Simulation summary

Within rVV10, LaH2I in R-3m is found to have a mean atomic volume of 21.0 A^3/atom.
Within PET-MAD-S 1.6 (machine-learned potential), Zn2KCsSb2 in C2/m is found to have a mean atomic volume of 33.5 A^3/atom.